The reaction C8H11O2Si* + H* → C6H6 + C2H6O2Si* at a full inhibitor layer of trimethoxy(phenyl)silane (bound by SiPh(OMe)3 + H* → SiC8H11O2* + CH4O; 2.1 per nm²) on OH-terminated amorphous SiO2 (4.1 OH nm⁻²) (simulation cell cross-section 1.45 nm²) was studied in transition-state theory on rev-vdW-DF2//r2SCAN+rVV10 (remark: r2SCAN+rVV10 missed its lab check on layers' densities and losses; one patch of a glass that a learned potential made; the slab has a lower form), where its Arrhenius activation energy of the forward reaction (250 °C) equals 1.66 eV, its log10 of the rate constant of the forward reaction in s⁻¹ (250 °C) equals -3.5, its log10 of the reverse rate constant in s⁻¹ (250 °C) equals -13.0, its Arrhenius activation energy of desorption of the gaseous product (250 °C) equals 0.32 eV and its log10 of the rate constant of desorption of the gaseous product in s⁻¹ (250 °C) equals 11.8.
The reaction C3H9OSi* + H* → C3H10OSi at a full inhibitor layer of methoxytrimethylsilane (bound by SiMe3(OMe) + H* → SiC3H9* + CH4O; 2.5 per nm²) on OH-terminated amorphous HfO2 (6.7 OH nm⁻²) (simulation cell cross-section 1.19 nm²) was studied in transition-state theory on rev-vdW-DF2//r2SCAN+rVV10 (remark: r2SCAN+rVV10 missed its lab check on layers' densities and losses; one patch of a glass that a learned potential made), where its Arrhenius activation energy of the forward reaction (250 °C) equals 0.64 eV, its log10 of the rate constant of the forward reaction in s⁻¹ (250 °C) equals 6.3, its Arrhenius activation energy of desorption of the gaseous product (250 °C) equals 1.22 eV and its log10 of the rate constant of desorption of the gaseous product in s⁻¹ (250 °C) equals 6.7.